Simulation summary

Q: What does transition-state theory on optB88-vdW//r²SCAN+rVV10 (no better than guessing on published processes) give for the initial uptake of Si2Cl6 after the inhibitor (dimethylamino)trimethylsilane (100 Pa; a layer with a one-molecule gap in each cell wherever it stays, which leaves SiOCH with none) on Si(100)-(2×1), with one H on each dimer atom versus methylated amorphous SiO2 (a model of SiOCH), with 2.8 Si-CH3 and 1.4 OH per nm² (precursor at 10 Pa) (remark: r2SCAN+rVV10 missed its lab check on sticking probabilities; first steps on ideal surfaces, not a film's selectivity; one patch of a glass that a learned potential made; the limits are for a further step that takes 1 s or no time; the slab may have a lower form; this approach missed its lab check on selectivity)?
A: The lower-limit uptake-rate ratio of hydrogen-passivated silicon to SiOCH at 250 °C (log10 scale) is -8.2, the lower-limit uptake-rate ratio of hydrogen-passivated silicon to SiOCH at 400 °C (log10 scale) is -6.1, the lower-limit uptake-rate ratio of hydrogen-passivated silicon to SiOCH at 550 °C (log10 scale) is -4.7, the log₁₀ of the H-terminated Si to SiOCH uptake-rate ratio at 250 °C (upper limit) is -4.9, the log₁₀ of the H-terminated Si to SiOCH uptake-rate ratio at 400 °C (upper limit) is -3.5 and the log₁₀ of the H-terminated Si to SiOCH uptake-rate ratio at 550 °C (upper limit) is -2.6.